Q: What does r2SCAN give for Sc<sub>3</sub>C<sub>4</sub> in P4/mnc, no. 128 (at 300 K)?
A: The frequency below which phonons contribute 50% of κ<sub>L</sub> is 93 1/cm and the frequency below which phonons contribute 90% of κ<sub>L</sub> is 165 1/cm.

Task: estimate the r²SCAN+rVV10 result for SnP<sub>2</sub>Se<sub>6</sub> in R3, no. 146 (at 600 K).
Answer: frequency below which phonons contribute 50% of κ<sub>L</sub> 32 1/cm and frequency below which phonons contribute 90% of κ<sub>L</sub> 79 1/cm

Q: What does r²SCAN+U give for Ba2Fe(BO3)2 in P-1 (at 300 K)?
A: The frequency below which phonons contribute 50% of κ<sub>L</sub> is 50 1/cm and the frequency below which phonons contribute 90% of κ<sub>L</sub> is 224 1/cm.

Task: estimate the r2SCAN result for Na2UTe2O10 in C2/m (at 300 K).
Answer: frequency below which phonons contribute 50% of κ<sub>L</sub> 57 1/cm and frequency below which phonons contribute 90% of κ<sub>L</sub> 486 1/cm

Task: estimate the r²SCAN+U result for Ti<sub>2</sub>MnSbO<sub>8</sub> in Cmmm, no. 65 (at 600 K).
Answer: frequency below which phonons contribute 50% of κ<sub>L</sub> 112 1/cm and frequency below which phonons contribute 90% of κ<sub>L</sub> 319 1/cm

Task: estimate the r²SCAN+rVV10 result for cadmium(II) iodide in R-3m, no. 166 (at 300 K).
Answer: frequency below which phonons contribute 50% of κ<sub>L</sub> 27 1/cm and frequency below which phonons contribute 90% of κ<sub>L</sub> 62 1/cm

Q: What does r2SCAN give for Cu2ZnSnS4 in P-42c (at 300 K)?
A: The frequency below which phonons contribute 50% of κ<sub>L</sub> is 37 1/cm and the frequency below which phonons contribute 90% of κ<sub>L</sub> is 68 1/cm.

Q: What does r2SCAN give for Ca2N2F in C2/c (at 600 K)?
A: The frequency below which phonons contribute 50% of κ<sub>L</sub> is 88 1/cm and the frequency below which phonons contribute 90% of κ<sub>L</sub> is 211 1/cm.